Calculated properties

We ran DFT (r2SCAN) on CuNi4Sn2Y [R-3m] and found that its Fermi-level DOS projected onto Y 4d orbitals (per eV per Y atom) is 0.56, its Fermi-level DOS projected onto Ni 3d orbitals (per eV per Ni atom) is 0.55, its Fermi-level DOS projected onto Cu 3d orbitals (per eV per Cu atom) is 0.15, its Fermi-level DOS projected onto Sn 5s orbitals (per eV per Sn atom) is 0.043 and its Fermi-level DOS projected onto Sn 5p orbitals (per eV per Sn atom) is 0.35.
When Ge2Sn2Sr [P-3m1] is calculated with DFT (r2SCAN), the Fermi-level DOS projected onto Sr 4d orbitals (per eV per Sr atom) is 0.14, the Fermi-level DOS projected onto Sn 5s orbitals (per eV per Sn atom) is 0.075, the Fermi-level DOS projected onto Sn 5p orbitals (per eV per Sn atom) is 0.16, the Fermi-level DOS projected onto Ge 4s orbitals (per eV per Ge atom) is 0.043 and the Fermi-level DOS projected onto Ge 4p orbitals (per eV per Ge atom) is 0.17.
When Al2CoSc [Pnma] is calculated with DFT (r2SCAN), the Fermi-level DOS projected onto Sc 3d orbitals (per eV per Sc atom) is 0.37, the Fermi-level DOS projected onto Co 3d orbitals (per eV per Co atom) is 0.48 and the Fermi-level DOS projected onto Al 3p orbitals (per eV per Al atom) is 0.16.
We ran DFT (r2SCAN) on C5Hf5Nb [C2/m] and found that its Fermi-level DOS projected onto Hf 5d orbitals (per eV per Hf atom) is 0.37, its Fermi-level DOS projected onto Nb 4d orbitals (per eV per Nb atom) is 0.30 and its Fermi-level DOS projected onto C 2p orbitals (per eV per C atom) is 0.12.
When Ru4ScZr3 [Pmmm] is calculated with DFT (r2SCAN), the Fermi-level DOS projected onto Sc 3d orbitals (per eV per Sc atom) is 0.15, the Fermi-level DOS projected onto Zr 4d orbitals (per eV per Zr atom) is 0.19 and the Fermi-level DOS projected onto Ru 4d orbitals (per eV per Ru atom) is 0.17.
When LaAg3 [Cmcm] is calculated with DFT (r2SCAN), the Fermi-level DOS projected onto La 5d orbitals (per eV per La atom) is 1.02, the Fermi-level DOS projected onto La 4f orbitals (per eV per La atom) is 0.13 and the Fermi-level DOS projected onto Ag 4d orbitals (per eV per Ag atom) is 0.033.
When CuNi2Zr2 [P4/mbm] is calculated with DFT (r2SCAN), the Fermi-level DOS projected onto Zr 4d orbitals (per eV per Zr atom) is 0.96, the Fermi-level DOS projected onto Ni 3d orbitals (per eV per Ni atom) is 0.32 and the Fermi-level DOS projected onto Cu 3d orbitals (per eV per Cu atom) is 0.12.
When Ga3Ni2Rh [P4/mmm] is calculated with DFT (r2SCAN), the Fermi-level DOS projected onto Ni 3d orbitals (per eV per Ni atom) is 0.46, the Fermi-level DOS projected onto Rh 4d orbitals (per eV per Rh atom) is 0.30, the Fermi-level DOS projected onto Ga 4s orbitals (per eV per Ga atom) is 0.035 and the Fermi-level DOS projected onto Ga 4p orbitals (per eV per Ga atom) is 0.19.